(101) surface of α-cristobalite SiO₂ with 4.9 Q³ silanols/nm², band of the rock of CH3 bonded to Si (the highest in wavenumber of 3 such; 3 modes per cell) at the reacting site before the step O-SiMe3* + ZrCp(NMe2)3 → O-Zr(C5H5)(NMe2)2* + SiMe3(NMe2) (earlier: SiMe3(NMe2) binds at O-H and loses NMe2 as HNMe2), 1.6 nm² cell
functional: DFT (PBEsol)
remark: such values missed their lab check in r2SCAN+rVV10
intensity-weighted band center in the harmonic approximation: 831 1/cm

hydroxyl-terminated α-Al₂O₃(0001) (15.3 μ-OH/nm²), gain peak (mostly the O-H stretch of hydrogen-bonded OH bonded to two Al and Ru; the lower in wavenumber of 2 such) in the infrared difference spectrum (after less before, reacting groups only, field normal to the surface, 20 cm-1 line width) of the step O-H* + Ru(EtCp)2 → O-Ru(EtCp)* + EtCpH, 1.4 nm² cell
functional: r2SCAN+rVV10
remark: such values missed their lab check in r2SCAN+rVV10; the product may have lower forms
harmonic vibrational frequency: 3508 1/cm

Ir(111), with a quarter layer of O in fcc hollows (2×2), band of the rock of CH2 bonded to two C (mixed with the rock of CH3 bonded to C; the lower in wavenumber of 2 such; one mode per cell) at the reacting site after the step Ru(EtCp)2 → C14H17Ru* + H* (Ru(EtCp)2 dissociates at a C-H bond of an ethyl's CH3), 1.0 nm² cell
functional: DFT (PBEsol)
remark: such values missed their lab check in r2SCAN+rVV10; the product may have lower forms
harmonic vibrational frequency: 758 1/cm

(0001)-oriented β-Si₃N₄ with 6.0 NH₂ and 6.0 NH surface species per nm², band of the antisymmetric N-H stretch of hydrogen-bonded NH2 bonded to Si (one mode per cell) at the reacting site after the step N-H* + RuCp2 → N-Ru(C5H5)* + CpH, 1.5 nm² cell
functional: DFT (PBEsol)
remark: such values missed their lab check in r2SCAN+rVV10; the product may have lower forms
harmonic vibrational frequency: 3434 1/cm

o-HfO₂ [Pca2₁, orthorhombic], interstitial H complexed with a vacant O site, charge -3, at a 3-fold site of O, C1 symmetry, local vibrational mode: the highest of 3
functional: RPBE at r2SCAN's lattice
remark: the structure may be metastable in r2SCAN
harmonic frequency: 1858 1/cm

Mo(110) with no preadsorbed species, band of the C-H stretch of CH3 bonded to C (the higher in wavenumber of 2 such; one mode per cell) at the reacting site before the step Et* → CH2=CH2* + H* (earlier: Et is adsorbed alone), 1.1 nm² cell
functional: DFT (PBEsol)
remark: such values missed their lab check in r2SCAN+rVV10
harmonic vibrational frequency: 2978 1/cm

zinc-blende InP, vacant P site complexed with Be replacing In, charge +2, C3v symmetry, local vibrational mode: the 3rd highest of 4 found about its light atoms, in a phonon gap
functional: PBEsol at r2SCAN's lattice
remark: its lab check passed, but had no case like this; the defect has a further local mode, which wasn't calculated; further local modes may be missing
ω_harm (64-site cell, 1 k-point): 250 1/cm

4H-SiC [P6₃mc, hexagonal], Si antisite on the C site complexed with Mg replacing Si, 4H polytype, charge -1, C3v symmetry, local vibrational mode: the highest of 4, mostly of atoms other than the defect's Mg, 2-fold degenerate
functional: r2SCAN meta-GGA
remark: may lie within the host's longitudinal optical band
harmonic frequency: 968 1/cm

amorphous InGaZnO4 with 6.9 OH per nm², band of the O-H stretch of weakly hydrogen-bonded OH bonded to Ga (one mode per cell) at the reacting site before the step O-H* + AlMe3 → O-AlMe2* + CH4, 1.2 nm² cell
functional: DFT (PBEsol)
remark: such values missed their lab check in r2SCAN+rVV10; one small patch, and a learned potential made the glass
harmonic vibrational frequency: 3478 1/cm

cubic BAs [F-43m], Si on As's site next to interstitial H, charge 0, Cs symmetry, local vibrational mode: the 7th highest of 9, in a phonon gap
functional: r2SCAN meta-GGA
remark: its lab check passed, but had no case like this
harmonic frequency: 425 1/cm
wavenumber ν̃ in the harmonic approximation for ²H on the defect's H site: 399 1/cm
harmonic LVM frequency ω with ³⁰Si instead of ²⁸Si as the defect Si atom: 425 1/cm
harmonic frequency with ¹⁰B replacing one ¹¹B atom 1.22 Å from the defect's H: 437 1/cm

bare monoclinic ZrO2(-111), band of the Hf-O stretch of O bonded to Hf and two Zr (mixed with the skeletal bend at Zr bonded to seven O; one mode per cell) at the reacting site after the step HfCl4 → HfCl3* + Cl*, 1.3 nm² cell
functional: r2SCAN+rVV10
remark: such values missed their lab check in r2SCAN+rVV10; the product may have lower forms
harmonic vibrational frequency: 678 1/cm

Rh(111) with no preadsorbed species, loss peak (mostly the C-H stretch of CH3 bonded to two Rh; the lower in wavenumber of 2 such) in the infrared difference spectrum (after less before, reacting groups only, field normal to the surface, 20 cm-1 line width) of the step Me* + H* → CH4 (earlier: CH4 dissociates at a bond to H), 1.0 nm² cell
functional: r2SCAN+rVV10
remark: such values missed their lab check in r2SCAN+rVV10; the product may have lower forms
harmonic vibrational frequency: 2423 1/cm

bare Ru(0001), band of the rock of CH3 bonded to Ru and Si (mixed with the rock of CH3 bonded to Si; the highest in wavenumber of 3 such; one mode per cell) at the reacting site before the step SiMe3* → SiMe2* + Me* (earlier: SiMe3(NMe2) dissociates at its bond to NMe2), 1.0 nm² cell
functional: rev-vdW-DF2
remark: such values missed their lab check in r2SCAN+rVV10
harmonic vibrational frequency: 812 1/cm

zinc-blende GaAs [F-43m], Be on Ga's site next to a vacancy of As, charge 0, Cs symmetry, local vibrational mode: the 2nd highest of 3, mainly a stretch of As-Be
functional: r2SCAN meta-GGA
harmonic frequency: 558 1/cm
ω_harm (64-site cell, 1 k-point): 570 1/cm

clean Ge(001)-2×1, band of the Ge-H stretch of GeH bonded to three Ge (one mode per cell) at the reacting site after the step SiH3CH3(g) → SiH2CH3* + H* (at the two atoms of one dimer (bare Ge and bare Ge)), 2.6 nm² cell
functional: DFT (PBEsol)
remark: the product may have lower forms
harmonic vibrational frequency: 1974 1/cm

Hf1 O4 Zr1 [Pc, monoclinic], interstitial H complexed with W replacing Hf, polar orthorhombic phase, Hf and Zr in alternate (001) planes, charge 0, C1 symmetry, local vibrational mode: the 3rd highest of 3
functional: RPBE at r2SCAN's lattice
harmonic frequency: 1165 1/cm

clean InAs(110) slab, band of the symmetric C-H stretch of CH3 bonded to N (one mode per cell) at the reacting site after the step SiMe3(NMe2) → SiMe3* + NMe2*, 1.6 nm² cell
functional: rev-vdW-DF2
remark: the product may have lower forms
harmonic vibrational frequency: 2804 1/cm

rhombohedral perovskite LaAlO₃, interstitial H complexed with Hf replacing Al, charge 0, C1 symmetry, local vibrational mode: the 3rd highest of 3 found about its light atoms
functional: r2SCAN meta-GGA
harmonic frequency: 1224 1/cm
wavenumber ν̃ in the harmonic approximation for ²H on the defect's H site: 895 1/cm

Al(111) with no preadsorbed species, band of the C-H stretch of CH3 bonded to N (the lower in wavenumber of 2 such; one mode per cell) at the reacting site after the step SiMe3(NMe2) → SiMe3* + NMe2*, 1.1 nm² cell
functional: DFT (PBEsol)
remark: such values missed their lab check in r2SCAN+rVV10; the product may have lower forms
harmonic vibrational frequency: 2846 1/cm

hydroxylated MgO(111), with 13.1 bridging OH per nm², band of the antisymmetric Hf-N stretch of N bonded to two C and Hf (mixed with the rock of CH3 bonded to N; one mode per cell) at the reacting site after the step O-H* + Hf(NMe2)4 → O-Hf(NMe2)3* + HNMe2, 0.9 nm² cell
functional: r2SCAN+rVV10
remark: such values missed their lab check in r2SCAN+rVV10; the product may have lower forms
harmonic vibrational frequency: 498 1/cm
harmonic wavenumber ν̃ of the deuterated analogue (D instead of H): 432 1/cm

Si(110) covered with hydrogen except at the reacting site, band of the symmetric Sn-Cl stretch of Cl bonded to Sn (mixed with the motion of the slab's own bonds; 2 modes per cell) at the reacting site after the step SnCl4(g) → SnCl3* + Cl* (at two bonded surface atoms (bare Si and bare Si)), 1.3 nm² cell
functional: DFT (PBEsol)
remark: the product may have lower forms; less sure, as it couples to atoms that were held
intensity-weighted band center in the harmonic approximation: 343 1/cm

β-Ga₂O₃ [C2/m, monoclinic], Si replacing Ga complexed with Ca replacing Ga, charge 0, at a 6-fold site of Ga and a 4-fold site of Ga, C1 symmetry, local vibrational mode: the 2nd highest of 4
functional: HSE06 at r2SCAN's lattice
remark: its lab check passed, but had no case like this
harmonic frequency: 906 1/cm

A-type La₂O₃, N replacing O complexed with Al replacing La, charge -1, at a 4-fold site of O, C1 but nearly Cs symmetry, local vibrational mode: the 2nd highest of 4, mainly a stretch of O-Al
functional: HSE06 at r2SCAN's lattice
remark: its lab check passed, but had no case like this
harmonic frequency: 630 1/cm

wurtzite BeO [P63mc], F on O's site next to interstitial H, charge 0, Cs symmetry, local vibrational mode: the 2nd highest of 3, a bend or wag of H across its bonds to Be and Be
functional: r2SCAN meta-GGA
harmonic frequency: 1396 1/cm

zincblende ZnS(110) surface with one H₂S adsorbed per surface Zn atom and 1/3 of the molecules dissociated to SH + H, band of the torsion of SH2 bonded to Zn (one mode per cell) at the reacting site after the step S-H* + MoO2Cl2 → S-MoO2Cl* + HCl, 1.2 nm² cell
functional: r2SCAN+rVV10
remark: the product may have lower forms; less sure, as it couples to atoms that were held
harmonic vibrational frequency: 306 1/cm
harmonic wavenumber ν̃ of the deuterated analogue (D instead of H): 223 1/cm

hexagonal GaN, interstitial Be complexed with Ca replacing Ga, charge +1, C1 but nearly Cs symmetry, local vibrational mode: the 6th highest of 9 found about its light atoms, in a phonon gap
functional: r2SCAN meta-GGA
remark: its lab check passed, but had no case like this; further local modes may be missing
harmonic frequency: 500 1/cm